{"compound": "amorphous InZnO_x (In/Zn = 2/1)", "system": "In atom (bonded to 5 O and 1 H; to 6 O without the defect; 1.94 Å from the defect) at an O vacancy holding two H (charge +2; as one H on metal and a hydroxyl; the missing O was bonded to 4 In; nearest metals In at 1.9 Å, In at 2.0 Å, In at 2.4 Å, In at 2.6 Å and In at 3.3 Å)", "method": "r2SCAN meta-GGA", "remark": "such values missed their lab check, which had only other elements; a learned potential made the glass; includes a lasting rearrangement of the glass", "quadrupole coupling C_Q of ¹¹⁵In [MHz]": -212, "field-gradient asymmetry η": 0.63}